DFT results

## pristine Cu(110), MoCl5 adsorbed, 1.08 nm² supercell, gas pressure 10 Pa
transition-state theory on optB88-vdW//r²SCAN+rVV10 results
remark: not checked against measurements
log10 of the equilibrium fractional coverage by the intact molecule, ignoring reactions (250 °C): 0.0

## pristine Ru(0001), reaction [C8H20NSi]* + HfCp(NMe2)3 → NMe2* + [C8H20NSi]Hf(C5H5)(NMe2)2* (HfCp(NMe2)3 = (cyclopentadienyl)tris(dimethylamido)hafnium) at a full inhibitor layer of butyl(dimethylamino)dimethylsilane (bound by SiMe2(nBu)(NMe2) → SiC8H20N* + ½ H2; 1.9 per nm²), 1.57 nm² supercell, gas pressure 10 Pa
transition-state theory on optB88-vdW//r²SCAN+rVV10 results
remark: not checked against measurements; from a constrained structure, not a true saddle; the final products' energy is unknown; with estimated vibrations
log10 of the net rate per site in s⁻¹, ignoring competing reactions (150 °C): -28.0
log10 of the net rate per site in s⁻¹, ignoring competing reactions (250 °C): -24.0
log10 of the net rate per site in s⁻¹, ignoring competing reactions (350 °C): -21.2

## bare TiN(100) surface, reaction [C5H7O2]* + Mo(CO)6 → [C5H7O2]Mo(CO)5* + CO at a full inhibitor layer of acetylacetone (enol) (bound by Hacac → C5H7O2* + ½ H2; 3.4 per nm²), less one molecule per cell,, 1.78 nm² supercell, gas pressure 10 Pa
transition-state theory on r²SCAN+rVV10 results
remark: not checked against measurements; from a constrained structure, not a true saddle; the final products' energy is unknown; with estimated vibrations
log10 of the net rate per site in s⁻¹, ignoring competing reactions (150 °C): -23.0
log10 of the net rate per site in s⁻¹, ignoring competing reactions (250 °C): -19.0
log10 of the net rate per site in s⁻¹, ignoring competing reactions (350 °C): -16.3

## OH-terminated amorphous Al2O3 (7.2 OH nm⁻²), reaction O-[C3H9Si]* + ZnEt2 → O-ZnEt* + [C3H9Si]Et (ZnEt2 = diethylzinc) at a full inhibitor layer of (dimethylamino)trimethylsilane (bound by SiMe3(NMe2) + H* → SiC3H9* + C2H7N; 2.7 per nm²), slab cell with a surface area of 1.11 nm²
rev-vdW-DF2//r²SCAN+rVV10 results
remark: not checked against measurements; one patch of a glass that a learned potential made; the slab has a lower form
transition-state energy (relative to the separated reactants): 1.48 eV
activation barrier (from the adsorbed state): 2.10 eV
reaction energy (from the separated reactants to the adsorbed products): -0.13 eV
reaction energy (from the separated reactants to the separated products): 0.37 eV

## pristine Mo(110), reaction [C7H15F3NSi]* + MoCl5 → Cl* + [C7H15F3NSi]MoCl4* at a full inhibitor layer of (dimethylamino)dimethyl(3,3,3-trifluoropropyl)silane (bound by SiMe2(C2H4CF3)(NMe2) → SiC7H15NF3* + ½ H2; 2.0 per nm²), 1.54 nm² supercell, gas pressure 10 Pa
transition-state theory on optB88-vdW//r²SCAN+rVV10 results
remark: not checked against measurements; from a constrained structure, not a true saddle; the adsorbed precursor is ionized, so this holds only at about one per cell; the top may be a constrained point on the way into the layer; with estimated vibrations
log10 of the net rate per site in s⁻¹, ignoring competing reactions (250 °C): 4.1
log10 of the net rate per site in s⁻¹, ignoring competing reactions (400 °C): 4.1
log10 of the net rate per site in s⁻¹, ignoring competing reactions (550 °C): 4.0

## hydroxylated wurtzite ZnO(0001), with 5.6 bridging OH per nm², reaction [C6H5N]H* + Hf(NMe2)4 → [C6H5N]Hf(NMe2)3* + HNMe2 (Hf(NMe2)4 = tetrakis(dimethylamido)hafnium) at a full inhibitor layer of aniline (bound by aniline + OH* → C6H6N* + H2O; 4.9 per nm²), 1.44 nm² cell, gas at 10 Pa
transition-state theory on rev-vdW-DF2//r²SCAN+rVV10 results
remark: not checked against measurements; from a constrained structure, not a true saddle; the polar slab has an unscreened field; with estimated vibrations
log10 of the rate constant of the reaction from the adsorbed state in s⁻¹ (250 °C): -66.2

## amorphous HfO2 with 6.7 OH per nm², reaction O-H* + HfCpCl3 → O-HfCl3* + CpH (HfCpCl3 = trichloro(cyclopentadienyl)hafnium) at a full inhibitor layer of acetylacetone (enol) (bound by Hacac + OH* → C5H7O2* + H2O; 3.3 per nm²), less one molecule per cell,, 1.19 nm² cell
r²SCAN+rVV10 results
remark: one patch of a glass that a learned potential made
Bader charge of the reacting O atom at the transition state: -1.31 e
Bader charge of the reacting H atom at the transition state: 0.41 e
Bader charge of the reacting Hf atom at the transition state: 2.52 e
Bader charge of the reacting C atom at the transition state: -0.19 e

## hydrogen-passivated Si0.5Ge0.5(100)-(2×1) surface with a single H on every dimer atom, reaction Si-H* + MoOCl4 → Si-Cl* + MoHOCl3, slab cell with a surface area of 1.22 nm²
optB88-vdW//r²SCAN+rVV10 results
remark: r2SCAN+rVV10 missed its lab check on barriers; a higher saddle may lie on the way; a lower path may exist; an electron probably moves on adsorption; one random arrangement of the alloy
activation barrier (from the adsorbed state): 0.95 eV

## Si(100)-2×1:H, with a single H on every dimer atom, reaction MoO2(acac)2 → MoC10H14O5* + O* (MoO2(acac)2 = bis(acetylacetonato)dioxomolybdenum), slab cell with a surface area of 2.36 nm²
HSE06-D3(BJ)//r²SCAN+rVV10 results
remark: r2SCAN+rVV10 missed its lab check on barriers
activation barrier (from the adsorbed state): 0.77 eV
transition-state energy (relative to the separated reactants): -0.25 eV

## bare W(110), MoCl5 adsorbed on a full inhibitor layer of imidazole (bound by imidazole → C3H3N2* + ½ H2; 6.1 per nm²), less one molecule per cell,, 1.48 nm² cell
transition-state theory on optB88-vdW//r²SCAN+rVV10 results
remark: not checked against measurements; each molecule is taken to wait as the bound ion; the adsorbed precursor is ionized, so this holds only at about one per cell; the inhibitors move aside, over an unknown barrier; with estimated vibrations
Arrhenius activation energy of molecular desorption (400 °C): 3.47 eV
log10 of the rate constant of molecular desorption in s⁻¹ (250 °C): -16.6
log10 of the rate constant of molecular desorption in s⁻¹ (400 °C): -9.1
log10 of the rate constant of molecular desorption in s⁻¹ (550 °C): -4.4

## a-Si3N4 with an areal density of 4.3 per nm² for NH2 and 4.3 per nm² for NH, tris(acetylacetonato)iridium adsorbed, slab cell with a surface area of 2.33 nm²
transition-state theory on optB88-vdW//r²SCAN+rVV10 results
remark: not checked against measurements; one patch of a glass that a learned potential made; the slab has a lower form
Arrhenius activation energy of molecular desorption (250 °C): 1.11 eV
log10 of the rate constant of molecular desorption in s⁻¹ (150 °C): 5.9
log10 of the rate constant of molecular desorption in s⁻¹ (250 °C): 8.5
log10 of the rate constant of molecular desorption in s⁻¹ (350 °C): 10.2
log10 of the rate constant of molecular desorption in s⁻¹ (450 °C): 11.4

## amorphous MoO3 surface bearing 4.1 OH groups per square nanometer, a model of the native oxide on Mo metal, reaction [C4H10O3P]* + Ru(tmm)(CO)3 → [C4H10O3P]Ru(tmm)(CO)2* + CO (Ru(tmm)(CO)3 = tricarbonyl(trimethylenemethane)ruthenium) at a full inhibitor layer of butylphosphonic acid (bound by BuPO3H2 + OH* → PC4H10O3* + H2O; 3.4 per nm²), less one molecule per cell,, 1.46 nm² supercell, gas pressure 10 Pa
transition-state theory on r²SCAN+rVV10 results
remark: not checked against measurements; a structure isn't fully relaxed; from a constrained structure, not a true saddle; its electronic state is in doubt; may be too low, as electrons probably enter the slab's coarsely sampled conduction band; one patch of a glass that a learned potential made; the reference layer relaxed to a lower form; with estimated vibrations
Arrhenius activation energy of the reaction from the adsorbed state (250 °C): 1.79 eV
log10 of the prefactor of the reaction from the adsorbed state in s⁻¹ (250 °C): 13.2
log10 of the rate constant of the reaction from the adsorbed state in s⁻¹ (250 °C): -4.1
log10 of the reverse rate constant in s⁻¹ (250 °C): 6.9
log10 of the reaction probability per collision (250 °C): -16.8

## amorphous Si2N2O surface terminated with 1.7 NH2, 3.4 OH and 3.4 NH groups per nm², MoCl5 adsorbed, 1.18 nm² supercell, gas pressure 10 Pa
transition-state theory on rev-vdW-DF2//r²SCAN+rVV10 results
remark: not checked against measurements; includes a surface proton's move; one patch of a glass that a learned potential made; the slab has a lower form
log10 of the equilibrium fractional coverage by the intact molecule, ignoring reactions (250 °C): -3.3

## uncovered cubic TaN(100) in a distorted form, pentakis(dimethylamido)tantalum adsorbed on a full inhibitor layer of bis(dimethylamino)dimethylsilane (bound by SiMe2(NMe2)2 → SiC4H12N* + C2H6N*; 1.3 per nm²), 1.54 nm² supercell, gas pressure 10 Pa
transition-state theory on rev-vdW-DF2//r²SCAN+rVV10 results
remark: not checked against measurements; its electronic state is in doubt; the ideal slab's distortion is peculiar to this cell; with estimated vibrations
log10 of the equilibrium fractional coverage by the intact molecule, ignoring reactions (250 °C): -9.4

## OH-covered wurtzite CoO(0001) (5.7 bridging OH/nm²) as a model for the native oxide on Co, reaction O-H* + MoO2Cl2 → O-MoO2Cl* + HCl at a full inhibitor layer of 3-hexyne (bound by hexyne + H* → C6H11*; 2.8 per nm²), 1.40 nm² supercell, gas pressure 10 Pa
transition-state theory on HSE06-D3(BJ)//r²SCAN+rVV10 results
remark: not checked against measurements; a higher saddle may lie on the way; an unconfirmed saddle; the separated products may be too high; with estimated vibrations
log10 of the net rate per site in s⁻¹, ignoring competing reactions (250 °C): -7.8
log10 of the net rate per site in s⁻¹, ignoring competing reactions (400 °C): -6.2
log10 of the net rate per site in s⁻¹, ignoring competing reactions (550 °C): -5.2

## amorphous InGaZnO4 with 6.9 OH per nm², reaction MoF6 → MoF5* + F* (with one of the surface's O pulled off it and onto the Mo), 1.16 nm² cell, gas at 10 Pa
transition-state theory on optB88-vdW//r²SCAN+rVV10 results
remark: r2SCAN+rVV10 missed its lab check on sticking probabilities; a lower, reacted state exists; an approximate top, which may be no true saddle; one patch of a glass that a learned potential made; other bonds change too; the saddle covers only part of the step; the saddle may be that of another motion; the slab has a lower form; with estimated vibrations
log10 of the reverse rate constant in s⁻¹ (250 °C): 10.6